Relaxed structures from a DFT study of one added water molecule (whole or as two hydroxyls) in amorphous In-Zn oxide (In:Zn = 1:3)

They can include metastable forms and reference structures, such as a clean host or a free molecule. Learned potentials proposed many of the starting structures, and made any amorphous part.

A periodic cell (H2In18O82Zn54), relaxed in r2SCAN:
156
Lattice="12.4634 0 0 0 12.4634 0 0 0 12.4634" pbc="T T T"
O 0.397 4.868 0.037
O 10.157 7.041 0.147
Zn 8.131 7.337 0.096
O 10.282 3.543 0.226
Zn 7.508 10.77 0.282
O 3.26 3.619 0.405
O 7.067 2.688 0.548
Zn 11.049 5.227 0.782
Zn 3.893 5.404 0.787
Zn 4.179 1.921 0.879
In 10.5 9.113 0.881
O 6.134 11.897 0.978
Zn 6.956 4.602 1.131
Zn 3.12 8.221 1.104
O 0.583 1.902 1.175
O 4.996 8.819 1.163
Zn 0.779 10.378 1.225
Zn 1.517 3.708 1.287
O 0.041 8.422 1.284
Zn 10.03 12.104 1.3
Zn 8.938 2.747 1.362
In 4.318 10.989 1.375
O 3.065 0.323 1.497
O 2.396 6.484 1.561
O 8.941 10.435 1.556
Zn 6.66 1.07 1.911
O 2.5 9.909 1.876
O 8.76 0.965 2.014
O 5.466 5.527 1.979
O 7.772 7.404 2.022
O 11.602 11.067 1.99
O 8.472 4.337 2.445
O 5.092 2.146 2.515
O 11.351 5.779 2.636
In 5.816 7.599 2.758
In 9.289 6.292 2.89
O 10.164 8.324 2.901
Zn 0.32 1.652 3.066
Zn 5.079 3.956 3.092
O 1.27 3.427 3.247
In 12.153 7.826 3.431
Zn 3.09 0.526 3.502
Zn 2.868 6.474 3.55
In 8.609 9.518 3.574
O 4.129 11.295 3.608
O 6.557 9.483 3.676
O 11.059 1.057 3.91
Zn 0.131 4.843 3.856
O 3.923 8.111 3.893
O 6.797 0.526 4.031
In 8.887 0.648 4.063
In 2.717 9.81 4.079
In 11.757 11.439 4.059
O 1.198 0.263 4.172
O 3.733 4.889 4.212
O 0.58 9.623 4.22
Zn 5.924 11.298 4.319
Zn 8.062 3.947 4.361
O 1.122 6.527 4.368
O 9.444 11.176 4.632
Zn 2.613 3.394 4.688
O 6.221 3.72 4.758
O 8.852 5.673 4.846
O 6.167 6.903 4.811
Zn 5.65 1.848 4.887
O 3.681 1.692 4.967
O 8.935 2.397 5.259
O 11.678 4.06 5.408
Zn 5.239 5.323 5.432
O 11.273 7.409 5.356
Zn 5.576 8.743 5.372
Zn 10.897 2.288 5.465
Zn 10.555 5.583 5.722
Zn 7.788 6.963 5.88
O 8.697 8.713 5.854
Zn 0.803 0.546 6.089
O 6.233 10.658 6.12
Zn 0.499 6.857 6.232
O 12.043 11.418 6.162
Zn 0.589 9.798 6.286
O 2.55 9.906 6.278
O 2.128 3.353 6.573
In 8.267 10.671 6.704
Zn 8.074 2.005 6.942
O 11.829 1.599 7.046
O 5.695 1.784 7.029
In 3.468 1.715 7.114
Zn 0.249 3.63 7.073
In 10.369 8.275 7.225
O 4.949 8.478 7.191
O 4.752 5.094 7.306
O 8.144 0.19 7.474
O 10.329 6.125 7.538
O 0.046 8.431 7.509
O 1.984 0.391 7.583
O 0.792 5.587 7.58
Zn 3.046 8.547 7.599
O 7.323 6.421 7.687
Zn 10.995 12.011 7.672
Zn 5.555 10.161 7.939
O 10.006 10.352 7.929
Zn 2.748 11.18 7.958
O 7.886 3.495 8.132
In 2.71 4.837 8.112
Zn 5.266 6.8 8.114
Zn 6.309 0.298 8.239
In 5.786 3.54 8.306
Zn 8.767 5.26 8.367
O 3.103 6.941 8.638
O 7.353 9.886 8.639
O 4.569 11.681 8.604
O 3.756 2.949 8.758
Zn 11.669 5.497 8.896
Zn 7.563 7.938 8.881
Zn 12.196 1.712 9.144
O 12.284 3.629 9.053
O 2.115 9.708 9.109
O 9.462 8.112 9.315
Zn 0.835 8.221 9.259
O 11.114 0.128 9.515
H 8.45 2.766 9.471
O 5.987 7.391 9.885
O 9.918 5.303 9.982
In 9.072 10.085 9.956
O 6.351 0.677 10.167
O 2.512 4.798 10.288
O 8.659 2.486 10.414
O 5.702 3.827 10.423
O 12.388 6.995 10.393
Zn 3.13 6.665 10.55
Zn 9.559 0.783 10.625
Zn 4.687 12.229 10.592
H 7.42 12.237 10.611
Zn 0.828 3.952 10.73
Zn 10.388 7.104 10.653
Zn 3.716 3.213 10.755
Zn 6.053 5.661 10.911
O 0.627 1.955 10.955
Zn 2.427 10.039 10.992
O 8.269 11.769 11.006
Zn 11.729 11.543 11.146
Zn 6.716 2.26 11.188
Zn 9.069 4.258 11.29
O 3.715 1.289 11.446
O 10.66 9.934 11.392
In 5.439 8.623 11.546
O 4.281 10.495 11.519
O 2.321 8.16 11.656
O 7.522 9.031 11.745
O 4.58 6.566 11.85
O 1.092 11.262 11.866
O 7.672 5.509 11.995
O 10.708 0.477 12.181
In 1.804 0.77 12.279
Zn 11.618 2.178 12.339
In 0.778 6.948 12.43

A periodic cell (H2In18O82Zn54), relaxed in HSE06:
156
Lattice="12.4634 0 0 0 12.4634 0 0 0 12.4634" pbc="T T T"
O 0.401 4.887 0.05
O 10.152 7.05 0.132
Zn 8.129 7.318 0.105
O 10.287 3.543 0.227
Zn 7.508 10.74 0.277
O 3.262 3.624 0.428
O 7.086 2.685 0.536
Zn 11.047 5.232 0.782
Zn 3.893 5.415 0.802
Zn 4.17 1.937 0.912
In 10.495 9.099 0.871
O 6.134 11.871 0.985
Zn 6.972 4.603 1.139
Zn 3.107 8.235 1.105
O 0.598 1.892 1.179
O 4.987 8.809 1.181
Zn 0.773 10.377 1.23
Zn 1.513 3.709 1.291
O 0.027 8.416 1.279
Zn 10.037 12.097 1.304
Zn 8.94 2.747 1.366
In 4.317 10.983 1.38
O 3.084 0.325 1.499
O 8.955 10.421 1.542
O 2.399 6.496 1.563
Zn 6.677 1.054 1.896
O 2.498 9.919 1.887
O 8.772 0.964 2.03
O 5.473 5.533 1.982
O 7.765 7.356 2.025
O 11.608 11.075 2.013
O 5.142 2.169 2.519
O 8.473 4.329 2.46
O 11.321 5.785 2.636
In 5.829 7.604 2.767
In 9.279 6.286 2.907
O 10.151 8.321 2.892
Zn 0.309 1.656 3.069
Zn 5.089 3.979 3.107
O 1.245 3.438 3.249
In 12.132 7.837 3.434
Zn 3.078 0.494 3.514
Zn 2.858 6.488 3.55
In 8.632 9.539 3.569
O 4.132 11.277 3.609
O 6.595 9.474 3.653
O 11.057 1.052 3.924
Zn 0.103 4.853 3.854
O 3.93 8.122 3.909
O 6.803 0.507 4.043
In 8.886 0.643 4.067
In 2.713 9.805 4.077
In 11.768 11.445 4.067
O 1.191 0.264 4.166
O 3.729 4.905 4.215
O 0.579 9.619 4.214
O 1.104 6.538 4.347
Zn 5.937 11.274 4.309
Zn 8.053 3.945 4.372
O 9.45 11.183 4.623
Zn 2.601 3.411 4.672
Zn 5.633 1.853 4.826
O 6.21 3.733 4.786
O 8.837 5.675 4.849
O 6.161 6.915 4.833
O 3.67 1.709 4.944
O 8.918 2.381 5.262
O 11.256 7.404 5.343
O 11.653 4.06 5.402
Zn 5.217 5.333 5.445
Zn 5.546 8.74 5.371
Zn 10.88 2.288 5.47
Zn 10.539 5.587 5.725
Zn 7.803 6.994 5.874
O 8.73 8.728 5.869
Zn 0.811 0.542 6.091
O 6.236 10.591 6.103
Zn 0.483 6.852 6.213
O 12.058 11.415 6.16
Zn 0.611 9.8 6.293
O 2.564 9.928 6.253
O 2.136 3.382 6.563
In 8.261 10.659 6.711
Zn 8.009 2.001 6.924
O 11.843 1.607 7.041
O 5.679 1.802 7.035
In 3.469 1.759 7.082
Zn 0.246 3.615 7.058
In 10.386 8.276 7.23
O 4.935 8.462 7.218
O 4.717 5.149 7.348
O 8.097 0.176 7.444
O 0.761 5.559 7.547
O 10.32 6.135 7.536
O 0.054 8.415 7.488
O 2.028 0.413 7.552
Zn 3.068 8.598 7.611
O 7.357 6.462 7.695
Zn 11.022 12.009 7.675
Zn 5.586 10.143 7.946
O 10.013 10.364 7.919
Zn 2.772 11.209 7.968
O 7.848 3.501 8.12
In 2.673 4.86 8.121
Zn 5.378 6.811 8.074
Zn 6.288 0.31 8.255
In 5.759 3.554 8.301
Zn 8.764 5.25 8.356
O 7.382 9.882 8.646
O 4.6 11.655 8.618
O 3.744 2.974 8.731
O 2.831 7.01 8.676
Zn 11.649 5.475 8.885
Zn 7.588 7.945 8.959
O 12.299 3.628 9.061
O 2.114 9.742 9.088
Zn 12.206 1.719 9.161
Zn 0.977 8.032 9.165
O 9.489 8.133 9.323
O 11.123 0.134 9.516
H 8.449 2.763 9.459
O 5.958 7.386 9.884
In 9.123 10.11 9.923
O 9.901 5.307 9.974
O 6.36 0.666 10.185
O 2.529 4.789 10.285
O 8.667 2.484 10.391
O 5.695 3.823 10.407
O 12.405 6.955 10.396
Zn 9.557 0.775 10.627
Zn 3.148 6.655 10.557
Zn 10.423 7.103 10.641
Zn 4.702 12.215 10.613
H 7.434 12.216 10.606
Zn 3.719 3.193 10.74
Zn 0.834 3.966 10.741
Zn 6.051 5.652 10.92
O 0.641 1.964 10.972
Zn 2.408 10.028 10.968
O 8.278 11.749 10.988
Zn 6.726 2.268 11.176
Zn 11.737 11.551 11.159
Zn 9.079 4.25 11.285
O 10.651 9.954 11.404
O 3.713 1.286 11.452
O 4.272 10.473 11.53
In 5.42 8.612 11.568
O 2.319 8.157 11.663
O 7.48 8.997 11.759
O 4.584 6.565 11.852
O 1.1 11.277 11.877
O 7.669 5.494 11.988
O 10.702 0.484 12.183
In 1.818 0.772 12.286
Zn 11.629 2.17 12.354
In 0.777 6.959 12.421

A periodic cell (In18O81Zn54), relaxed in r2SCAN:
153
Lattice="12.4634 0 0 0 12.4634 0 0 0 12.4634" pbc="T T T"
O 0.495 4.859 0.074
Zn 8.038 7.201 0.143
O 10.436 3.591 0.186
O 10.091 7.012 0.167
O 3.286 3.579 0.524
O 6.204 2.492 0.833
Zn 11.107 5.245 0.776
Zn 3.843 5.417 0.78
O 6.227 11.687 0.848
In 10.539 9.057 0.869
Zn 9.026 2.679 1.129
O 0.692 1.875 1.182
Zn 6.811 4.434 1.215
Zn 3.013 8.262 1.231
O 4.907 8.796 1.193
Zn 4.327 2.107 1.281
O 0.065 8.387 1.326
Zn 0.756 10.416 1.253
Zn 10.071 12.022 1.293
O 3.339 0.412 1.421
Zn 1.539 3.703 1.379
O 8.946 10.368 1.421
In 4.35 10.974 1.357
O 2.417 6.487 1.643
Zn 6.792 0.805 1.729
O 8.787 0.947 1.888
O 2.48 9.995 1.938
O 5.371 5.505 2.054
O 7.702 7.335 2.074
O 11.568 10.981 2.057
O 8.416 4.151 2.367
O 11.291 5.734 2.64
In 9.237 6.185 2.841
In 5.749 7.607 2.795
O 10.112 8.257 2.873
Zn 0.3 1.625 3.058
Zn 4.881 4.101 3.25
O 1.223 3.402 3.318
O 4.193 2.246 3.4
Zn 3.036 0.59 3.48
In 12.076 7.818 3.471
In 8.568 9.492 3.469
O 6.515 9.498 3.622
Zn 2.839 6.529 3.666
O 4.082 11.377 3.662
O 6.702 0.606 3.773
O 11.021 1.045 3.872
Zn 0.087 4.83 3.885
O 1.2 0.138 4.018
In 8.838 0.661 3.959
O 3.85 8.22 3.985
In 11.766 11.454 4.108
In 2.612 9.94 4.167
Zn 5.923 11.334 4.225
Zn 8.032 3.85 4.337
O 1.046 6.534 4.3
O 0.483 9.596 4.315
O 3.597 4.957 4.507
O 9.345 11.191 4.56
Zn 2.655 3.275 4.683
O 6.174 3.804 4.72
O 8.747 5.619 4.805
Zn 5.623 1.909 4.859
O 6.071 6.959 4.881
O 8.81 2.285 5.282
Zn 10.787 2.228 5.449
O 11.541 4.003 5.353
O 11.221 7.249 5.38
Zn 5.449 8.81 5.367
Zn 5.224 5.345 5.567
Zn 10.419 5.487 5.735
O 8.748 8.717 5.739
O 2.676 1.701 5.758
Zn 7.773 7.029 5.798
O 6.282 10.714 6.012
Zn 0.973 0.674 6.118
Zn 0.525 6.669 6.225
O 12.097 11.571 6.207
Zn 0.424 9.8 6.38
O 2.399 10.02 6.378
In 8.325 10.634 6.6
O 1.373 4.994 6.745
O 5.724 1.74 6.821
O 11.868 1.716 7.005
Zn 7.901 1.851 7.024
Zn 0.082 3.601 7.059
In 10.352 8.124 7.185
O 4.872 8.624 7.249
O 0.082 8.21 7.444
O 8.662 0.139 7.537
In 3.698 1.169 7.523
O 4.854 5.225 7.488
O 10.393 5.969 7.61
Zn 10.798 12.249 7.577
O 7.522 6.778 7.712
Zn 2.998 8.64 7.678
O 10.171 10.255 7.729
Zn 5.456 10.477 7.767
O 7.796 3.543 7.972
Zn 5.558 6.966 7.986
O 1.649 0.517 8.079
In 2.816 4.904 8.178
Zn 2.226 11.184 8.156
In 5.768 3.397 8.295
Zn 8.619 5.269 8.312
O 4.16 11.738 8.443
O 3.68 2.961 8.566
O 7.284 10.189 8.566
O 2.632 7.013 8.693
O 12.46 3.711 9.031
Zn 0.163 1.477 9.08
Zn 11.393 5.265 9.15
Zn 0.824 7.973 9.242
Zn 7.563 8.283 9.2
O 1.9 9.642 9.212
Zn 7.461 12.116 9.193
O 9.518 8.202 9.335
O 11.1 0.06 9.547
In 9.775 10.229 9.802
O 6.184 0.85 9.887
O 5.948 7.394 9.866
O 9.635 5.304 10.039
O 2.624 4.771 10.322
O 5.664 3.776 10.403
O 12.285 6.816 10.419
Zn 4.644 12.228 10.405
Zn 3.148 6.689 10.55
Zn 3.746 3.153 10.722
Zn 10.291 7.091 10.693
Zn 0.916 3.944 10.771
O 8.524 11.556 10.812
Zn 9.551 0.79 10.857
O 0.675 1.963 10.947
Zn 6.036 5.617 10.876
Zn 2.401 10.018 11.035
O 3.665 1.272 11.169
Zn 11.921 11.642 11.196
Zn 6.527 2.144 11.285
Zn 8.945 4.102 11.279
O 11.052 9.865 11.423
O 4.29 10.481 11.424
O 8.464 2.255 11.484
In 5.354 8.583 11.581
O 2.322 8.14 11.712
O 7.443 8.828 11.699
O 4.58 6.525 11.839
O 1.225 11.331 11.962
O 7.544 5.352 12.107
O 10.862 0.446 12.269
In 1.98 0.849 12.282
Zn 11.718 2.183 12.35
Zn 7.622 10.664 12.436
In 0.783 6.934 12.454
